Computed values

| crystal | symmetry | system | method | remark | result | measured |
|---|---|---|---|---|---|---|
| a-In-Ga-O (cation ratio In:Ga = 3:1) | - | In atom (bonded to 6 O at 2.07 to 2.53 Å), defect-free, quenched sample 6 | LAK on r2SCAN geometries | such values missed their lab check, which had only other elements; a learned potential made the glass; the sign means little, as η is near 1 | QCC C_Q for In-115 -173 MHz | - |
| CH4 adsorbed on β-Si3N4(0001) with 6.0 Cl and 6.0 NH per nm² | - | coverage 0.67 per nm², intact | r2SCAN+rVV10 | not checked against measurements | adsorption energy, negative when adsorption is favourable -0.11 eV | - |
| Si-I | - | complex of substitutional sulfur and oxygen at an interstitial site, net spin 1 μB at charge +1 and 0 μB at charge 0, in a metastable form at charge 0 | r²SCAN | this method missed its lab check | ε(0/1+) − Ev 0.67 eV; donor ionization energy (0/1+) 0.11 eV | - |
| hafnon (HfSiO4) | - | nitrogen atom occupying an oxygen lattice site | DD-RSH-CAM | a further charge may be stable; the carriers may be the host's own; a charge may not be stable; this method missed its lab check | maximum stable charge state, q_max 5 e | - |
| the aqueous reaction Si(OH)2(CH3)(OSiH3) + NH2OH → CH4 + Si(OH)2(ONH2)(OSiH3) | - | undissociated molecules at 1 mol/L in pure water, no explicit solvent | LC-ωPBE-D3(BJ)/SMD//B3LYP-D4 | checked against only a few measurements | reaction free energy at 25 °C -79.9 kJ mol⁻¹ | - |
| regular Hf atom (as a self-trapping site) near the interface of HfO2/SiO2 on Si(001) | - | 2.8 Å into the amorphous HfO2 from interface 3, the second interface of SiO2 with HfO2, at a site bonded to 5 O | HSE | one site in one model | integrated spin density in charge state 0 0.00 μB | - |
| cubic Al3 In1 P4 | P-43m | potassium atom occupying an indium lattice site, an ordered alloy | DD-RSH-CAM | - | emission linewidth at 300 K for electron capture by the 0 charge state 0.27 eV | - |
| amorphous In-Zn oxide (In:Zn = 2:1) | - | Zn atom (bonded to 4 O at 1.96 to 2.09 Å), defect-free, quenched sample 6 | r2SCAN with semicore states | such values missed their lab check; a learned potential made the glass; the sign means little, as η is near 1 | ⁶⁷Zn NMR quadrupolar coupling parameter C_Q -13.5 MHz | - |
| corundum (Al2O3) | - | complex of a fluorine atom occupying an oxygen lattice site and an yttrium atom occupying an aluminum lattice site, charge 0, spin 1/2, about C1 symmetry, nucleus: Al with 6 O at 1.85 to 1.98 Å, 5.41 Å from the atom with the most spin | PBEsol on HSE06 geometries | this charge is never the stable one | ²⁷Al quadrupolar coupling constant 2.23 MHz; Voronoi atomic spin population ρ 0.007 electrons | - |
| α-cristobalite SiO2(101) slab with 4.9 single Si–OH groups per square nanometer of surface | - | reaction Ge-O-H* + Sn(NMe2)4 → Ge-O-Sn(NMe2)3* + HNMe2 (next cycle's ligand exchange; following O-H* + GeCl4 → O-GeCl3* + HCl and then O-GeCl3* + H2O → O-GeCl2(OH)* + HCl and then O-GeCl2(OH)* + H2O → O-GeCl(OH)2* + HCl and then O-GeCl(OH)2* + H2O → O-Ge(OH)3* + HCl; the grafted Ge is bonded to one O of the surface), 1.63 nm² cell | transition-state theory on HSE06-D3(BJ)//r2SCAN+rVV10 | r2SCAN+rVV10 missed its lab check on barriers; a lower path may exist | log10 of the rate constant (s⁻¹) for reaction from the adsorbed state at 100 °C 6.9; log10 of the rate constant (s⁻¹) for reaction from the adsorbed state at 200 °C 8.1; log10 of the rate constant (s⁻¹) for reaction from the adsorbed state at 300 °C 8.9; log10 of the rate constant (s⁻¹) for reaction from the adsorbed state at 400 °C 9.5 | - |
| H2(a) → 2 H(a) over Rh(111) predosed with F to 11.9 atoms/nm² | - | 1.01 nm² cell | rev-vdW-DF2 | the saddle has no imaginary mode on a rigid slab; the saddle is mainly another motion than the bond's breaking | H–H distance at the transition state (breaking bond) 1.89 Å; transition-state net Bader charge of the adsorbate 0.09 e; E_ZPE(TS) − E_ZPE(IS) -0.08 eV | - |
| a single Ge adatom on Pt(100) | - | - | r2SCAN+rVV10 | this method missed its lab check on barriers | Ed (hopping, easiest direction) 1.042 eV | - |
| wurtzite AlN | P63mc | C on N's site next to Ge on Al's site, charge -1, spin 1/2, about Cs symmetry, nucleus: Al with 4 N at 1.87 to 1.91 Å, 2.95 Å from the atom with the most spin, mean of 2 alike | HSE | this charge is never the stable one | ²⁷Al quadrupolar coupling constant -3.58 MHz; EFG asymmetry parameter η 0.37; Voronoi atomic spin population ρ 0.032 electrons; net s-electron spin within the atom's projector augmented-wave sphere -0.001 electrons; d-projected spin magnetization within the atom's PAW sphere 0.003 electrons | - |
| V_O defect in amorphous InGaZnO4 generated with a cooling rate of 270 K/ps | - | 168-atom sample no. 1 | HSE06 (relaxed in HSE06) + transition-state theory with r2SCAN prefactors | a learned potential made the glass; not checked against measurements; corrected for the glass's own relaxation | log10 of the frequency factor D0 for diffusion in cm²/s, charge +2, 100–400 °C -0.2 | - |
| the gas-phase dissociative ionization e⁻ + TaCl3(OiPr)2 → TaCl2(OiPr)2 + Cl⁺ + 2 e⁻ | - | - | B2GP-PLYP-D3(BJ)//ωB97X-D3(BJ) | not checked against measurements | Eth (thermochemical, 0 K) 17.22 eV | - |
| initially bare tetragonal SrTiO3(001), SrO-ended, after adsorbing 7.4 HCl per nm² | - | removal of one surface atom as SrCl2(g), 1.21 nm² cell | RPBE//r2SCAN+rVV10 | not checked against measurements; a rebuilt layer, which a real surface needn't reach; an upper bound | ΔE_rem (minimum over sites found, any ligands supplied by the surface) 2.57 eV | - |
| cubic N1 Nb1 | Fm-3m | under a constant hydrostatic pressure of 8 GPa | GGA-PBEsol | in r2SCAN the structure is unstable, or nearly so, even before it's strained | unit-cell edge length a 4.347 Å | N1 Nb1 (B1 (rock-salt), Fm-3m) at ambient pressure: a = 4.38 Å |
| isolated slab of 6 cation layers cleaved from bulk Fm-3m fluorite CeO2 parallel to (111) | - | 1×2 cell, bare, doped with 1 Hf for Ce per 102 Å² cell, dopants in the middle layers | r2SCAN on r2SCAN+rVV10 geometries | not checked against measurements | solution energy (taking up monoclinic HfO2 and giving off fluorite CeO2) 0.787 eV per Hf; absolute value of the change in the vacuum potential jump on dopant incorporation 0.00 eV | - |
| reaction NiCp(NO)(g) + 5/2 SiH2I2(g) → NiSi(s) + cyclo[CH(SiI3)CHCHCHCH](g) + 1/2 SiI2(g) + 1/2 I2(g) + NH3(g) + H2O(g) | - | - | optB88-vdW//rev-vdW-DF2 | this method missed its lab check, putting depositions too far uphill | electronic energy change of the reaction, ΔE -3.12 eV; Gibbs reaction energy at 200 °C, all gases at 1 bar each -2.97 eV; Gibbs reaction energy at 300 °C, all gases at 1 bar each -3.01 eV; Gibbs reaction energy at 400 °C, all gases at 1 bar each -3.06 eV | - |
| intermediate in aqueous H2F3⁻ etching of the Si-N bond of Si(NHSiH3)2(NH2)-NH2, a silicon nitride cluster model | - | 3 further explicit waters, etchant at 1 mol/L, associative path; at this point: adduct | ωB97M-V/SMD//B3LYP-D4 | - | Wiberg bond index (WBI) for the Si-N bond to the departing group 0.43; IAO charge on the central Si atom 1.75 e; partial charge on the leaving nitrogen from intrinsic atomic orbital analysis -0.77 e; WBI of the newly formed Si–F bond 0.45 | - |
| AlF3 (amorphous) | - | reaction Al* + 3 F* + TMEDA(g) → Al vacancy + AlF3(TMEDA)(g) (TMEDA = tetramethylethylenediamine) at a top Al atom (originally bonded to 5 F), 1.39 nm² cell | ωB97M-V//r2SCAN+rVV10 | not checked against measurements; one site of one small amorphous model | ΔE_overall per atom removed 1.96 eV | - |
| the reaction cyclo[CCHCHCHCHCH]* + O* → cyclo[CCCHCHCHCH]* + OH* on Ir(100) | - | - | harmonic transition-state theory on RPBE//rev-vdW-DF2 | the barrier may be too low, as DFT didn't follow the whole path | log10 of the forward rate constant in s⁻¹ at 200 °C, per site at unit coverages 4.8; log10 of the forward rate constant in s⁻¹ at 300 °C, per site at unit coverages 6.2; log10 of the forward rate constant in s⁻¹ at 400 °C, per site at unit coverages 7.2; log10 of the reverse reaction rate per site in s⁻¹ at unit coverages and 300 °C 1.7 | - |
| additional manganese atom in the amorphous Si2N2O matrix | - | charge +1, mean over cells | HSE06 on r2SCAN geometries | not checked against measurements; a learned potential made the glass; the guest binds to a flaw of the glass in some cells; may be too low, as a lower state was found; a lower path may be missing | Em (10 Å, from lowest-energy site) 1.96 eV | - |
| additional sodium atom in the amorphous Ni55W45 matrix | - | relaxed from the largest voids, mean over sites | r²SCAN | this method missed its lab check; a learned potential made the glass; single hops understate the barrier to diffusion | Em of the easiest single hop 1.86 eV | - |
| bare r-TiO2(110) (rutile phase) | - | C atom (in CH3; bonded to 3 H, and to Ti of the surface) of the adsorbed product of the step AlMe3 → AlMe2* + Me*, coverage 0.87 per nm² | r2SCAN on r2SCAN+rVV10 geometries | the product may have lower forms | ground-state Bader charge of C -0.46 e; net Bader charge of the core-ionized carbon atom, core-hole charge included -1.24 e; number of electrons gained by the adsorbate on core-hole formation from Bader analysis, which overestimates the charge transfer 0.42 | - |
| a-In-Ga-O (cation ratio In:Ga = 1:2) | - | O atom (bonded to 2 In and 2 Ga at 1.84 to 2.38 Å), defect-free, quenched sample 8 | r2SCAN with semicore states | such values missed their lab check; a learned potential made the glass | ¹⁷O QCC (C_Q) 3.60 MHz | - |
| rhombohedral LaAlO3 | R-3c | Pd on La's site | r2SCAN with HSE06 band edges | less sure for a partly filled d or f shell; r2SCAN misplaces the host's 4f levels; the host's gap may be too narrow | ε(3-/2-) − Ev 3.91 eV; Ec − ε(3-/2-) 1.41 eV | - |
| diffusion of the pair of substitutional Cl and a vacancy on Al sites along the Σ5 (310)[001] symmetric tilt grain boundary in CsCl-type NiAl | - | - | r²SCAN | not checked against measurements; a lower path may exist | [001] migration barrier 1.46 eV | - |
| second transition state in the aqueous cleavage of the Si-Si bond of SiH3-SiH3 (a cluster model of silicon) by HF | - | 2 further explicit waters, etchant at 1 mol/L, associative path; at this point: Si-Si breaks and H transfer | B3LYP-D4/C-PCM | - | silicon–silicon separation along the bond to the leaving group 2.694 Å; imaginary frequency magnitude 129 cm-1 | - |
| Nb(CH3)3Cl2 + CH3 → Nb(CH3)3Cl + CH3Cl (abstraction, gas phase) | - | - | ωB97X-D3(BJ) | - | entropy of reaction at 298 K and 1 bar 37.1 J/(mol K); ZPE contribution to the enthalpy of reaction 9.4 kJ mol⁻¹ | - |
| 2H-phase MoS2 (P63/mmc) with 4.17% Os-for-Mo substitution (dopant concentration 7.7×10²⁰ cm⁻³) | - | bulk layered crystal, periodic array of neutral dopants, at the undoped r2SCAN+rVV10 lattice, site symmetry mm2, no spin-orbit coupling | LAK on r2SCAN+rVV10 geometries | not checked against measurements | calculated mean energy of the in-gap impurity band above the valence band maximum 0.38 eV; calculated bottom of the impurity band in the band gap, measured from the valence band maximum 0.25 eV; calculated E_max(in-gap impurity band) − Ev 0.45 eV; occupancy of the in-gap impurity band 100 %; dopant (Os) contribution to the in-gap defect band 25 %; total projected weight of the in-gap impurity states on Os's neighbors 11 % | - |
| C interstitial near the SiO2/4H-SiC(11-20) interface | - | 2.5 Å into the amorphous SiO2 from interface 2, bonded to 2 O + 1 Si at charge +2, bonded to 2 O + 1 Si at charge -2 | HSE | one site in one model; includes a wider rearrangement of the stack; its rebonding leaves an atom further out short of a bond; this method missed its lab check; includes rebonding | ε_vert(-1 → 0) − E_VBM of 4H-SiC 1.38 eV; relaxation energy after the vertical transition from charge -1 to 0 1.43 eV; mass-weighted displacement ΔQ between charge states 0 and -1 11.9 amu^½ Å | - |